DFT (r2SCAN) predicts that a Zn atom (bonded to 4 O; 3.85 Å from the defect) at an O vacancy holding two H (charge 0; as two H on metals; the missing O was bonded to 2 In, 1 Ga and 1 Zn; nearest metals In at 2.1 Å, Zn at 2.2 Å, Ga at 2.3 Å, In at 2.6 Å and Zn at 3.0 Å) in amorphous InGaZnO4 (remark: not checked against measurements; a learned potential made the glass; with the core hole its sign may differ) has an initial-state zinc 1s core-electron binding energy minus its mean value in the film without defects of -0.17 eV and an initial-state Zn 1s core-level binding energy shift relative to the same atom in the defect-free structure of -0.28 eV.